DFT results

1. Cu3GdO6 in C2/m, no. 12, element: Li: r2SCAN meta-GGA mean potential for lithium intercalation 3.84 V, Li insertion capacity 59 mAh/g
2. CrVO4-type iron vanadate, element: Li: r2SCAN+U mean potential for lithium intercalation 3.03 V, Li insertion capacity 151 mAh/g
3. Ti2LiO4 in R-3m, no. 166, element: Li: r2SCAN+U mean potential for lithium intercalation 1.24 V
4. Y2Cr3O12 in R32, element: Li: r2SCAN+U mean potential for lithium intercalation 3.00 V, Li insertion capacity 147 mAh/g